We ran r²SCAN+rVV10 on a free-standing (0001) film of 5 cation layers cut from layered hexagonal (P63/mmc) ZnO (indices defined for lattice constants 3.4, 3.4, 4.4 Å, nothing adsorbed) (remark: not checked against measurements) and found that its surface energy (mean of both faces) is 0.7 J/m², its energy relative to the bulk wurtzite (P63mc) phase is 293.2 meV per cation, its energy of the crystal that it was cut from relative to the bulk wurtzite (P63mc) phase is 106.9 meV per cation and its magnitude of the difference between its faces' vacuum levels is 0.00 eV.